With PET-OMat-S (machine-learned potential), we obtain for trigonal CrTi4NbN6 (space group P-3m1) an average volume per atom of 10 Å³ per atom.